Simulation summary

Crystal	Case	Functional	Remark	Zr 3d XPS binding energy difference (solid vs. Fermi level minus gas-phase ZrF4 vs. vacuum level) [eV]
orthorhombic Hf0.5Zr0.5O2 between TiN(111) electrodes	Zr atom (bonded to 6 O at 2.07 to 2.31 Å and 1 F at 2.16 Å; bonded to the added F; 2.8 Å into the orthorhombic Hf0.5Zr0.5O2 from the electrode's outer plane that the polarization points towards) at interstitial F (1.1 Å outside the electrode's outer plane that the polarization points towards) in a stack	LAK ΔSCF on r2SCAN geometries	atoms' shifts narrowly missed their lab check; one small model of the interface; the stack's own moments are left out; a final state screened by an electron from the metal, up to 1 eV under the poorly screened one; the oxide's binding energies are probably too high	-9.17